First-principles data

SiH adlayer on the Si-terminated NiSi2(111) surface, surface cell area 1.15 nm² / r²SCAN+rVV10//rev-vdW-DF2 (remark: not checked against measurements; at best metastable in rev-vdW-DF2) / average formation energy per adsorbed species at 11.3 per square nanometre, relative to SiH4 and H2 in the gas phase: -0.16 eV
reaction Al(CH3)* → Al* + CH3* on Al-terminated γ-TiAl(110) / rev-vdW-DF2 / Al-C bond length in the transition state (breaking bond): 2.68 angstrom / magnitude of the imaginary frequency at the transition state in the rigid-slab approximation: 127 1/cm / Q_ads^TS (Bader, net): -0.87 e / ΔZPE‡ (forward): -0.03 eV
3-atom W cluster on a free-standing MoS2 monolayer with 1/16 of the top-layer S atoms removed, non-reacted adsorption configuration / rev-vdW-DF2 (remark: the same calculation in r2SCAN+rVV10 missed its lab check; rests on an intact structure that is metastable against reacting with the surface; the flat form isn't level) / energy of the heaped or upright form less the flat-lying form: 0.58 eV
gas-phase protolysis CoCp2 + HCOOH → Co(HCOO)Cp + CpH / ωB97X-D3(BJ) / S(TS) − S(separated reactants) at 298 K and 1 bar on the doublet spin surface: -163.3 J/(mol K) / zero-point vibrational energy contribution to the enthalpy of activation from separated reactants along the doublet path: -7.9 kJ/mol
GaMe3 adsorbed on Ge(100)-(2×1), with one Cl on each dimer atom, molecularly adsorbed at 0.78 per nm² / HSE06-D3//r²SCAN+rVV10 (remark: not checked against measurements; at best metastable, as a reacted form is lower in r2SCAN+rVV10) / electronic adsorption energy ΔE_ads, exothermic negative: -0.41 eV
Cu2O(100) with 5.6 bridging OH/nm² (model of native copper oxide), reaction O-H* + RuO4 → O* and (RuO4·H)*, cell footprint 1.43 nm², gas pressure set to 10 Pa / transition-state theory on r²SCAN+rVV10 (remark: this method missed its lab check on sticking probabilities; an electron probably moves on adsorption; its electronic state is in doubt; the product can fall back, so it assumes a further step that takes 1 s) / log10 of the net rate per site in s⁻¹ at 150 °C, ignoring competing reactions: -7.6 / log10 of the net rate per site in s⁻¹ at 250 °C, ignoring competing reactions: -6.4 / log10 of the net rate per site in s⁻¹ at 350 °C, ignoring competing reactions: -5.5 / log10 of the net rate per site in s⁻¹ at 450 °C, ignoring competing reactions: -4.9
the gas-phase dissociation nBuSH⁻ (in loosely held pieces) → CH3CH2CH2CHSH + H⁻, parent molecule: 1-butanethiol / ωB97M-V//ωB97X-D3(BJ) (remark: not checked against measurements; the ion is at best metastable) / dissociation energy (T = 0 K): 2.59 eV
β-Ga2O3, C-for-O substitution, O site with Ga coordination number 3 and average bond distance 1.87 Å, supercell moment 0 μB for charge +2, 1 μB for charge +1, metastable atomic arrangement for charge +2 / DD-r²SCAN (remark: one charge is never the lowest (negative U); a lower electronic state was found) / charge-state transition level (2+/+) referenced to the VBM: 2.02 eV / charge-state transition level (2+/+) under the CBM: 3.52 eV
4H-SiC, Y-for-Si substitution, 4H polytype, charge -1, on the Si site with 4 C at 1.88 to 1.89 Å, atom: C with 3 Si at 1.81 to 1.82 Å and 1 Y at 2.22 Å, 2.2 Å from the defect / HSE06 ΔSCF on r²SCAN geometries (remark: such values missed their lab check) / C 1s core-level shift relative to the same site in the perfect crystal: -1.58 eV / C 1s core-level shift with respect to the site-averaged pristine bulk value: -1.60 eV
clean wurtzite ZnO(10-10) surface, reaction HfCl4 → HfCl3* + Cl* (dissociative adsorption), 1.34 nm² surface cell / RPBE//r²SCAN+rVV10 (remark: r2SCAN+rVV10 missed its lab check on barriers) / activation energy from the adsorbed state: 0.28 eV / apparent activation energy (TS relative to the separated reactants): -1.61 eV / activation energy for the back reaction: 0.26 eV
monoclinic HfO2 (P21/c), Re on Hf's site, net spin 2 μB at charge -1 and 3 μB at charge -2 / HSE06 (remark: a lower electronic state was found; one charge is never the lowest (negative U); the spin is unsure; such values missed their lab check) / Franck–Condon shift d_FC in charge state -1, from the geometry of charge state -2: 2.38 eV
WOI4(a) → WOI3(a) + I(a) on the Si-terminated (112) face of the tetragonal polymorph of WSi2 / rev-vdW-DF2 (remark: the surface itself rearranges) / W-I bond length in the transition state (breaking bond): 3.32 angstrom / magnitude of the imaginary frequency at the transition state in the rigid-slab approximation: 56 1/cm / Q_ads^TS (Bader, net): -1.56 e / ΔZPE‡ (forward): -0.01 eV